{"formula": "baddeleyite-type hafnium oxide", "case": "oxygen-site carbon (CO), threefold O site, charge -2", "xc": "HSE06", "dNN(C–Hf) [Å]": 2.00, "bond-stretching force constant k between C and its nearest Hf neighbor [eV/Å²]": 16.5, "interatomic distance r_C–Hf (2nd nearest Hf) [Å]": 2.02, "C–Hf stretching force constant for the 2nd nearest Hf atom [eV/Å²]": 13.8, "3rd shortest C–Hf interatomic distance [Å]": 2.06, "k_stretch(C–Hf) for the 3rd nearest Hf [eV/Å²]": 10.8}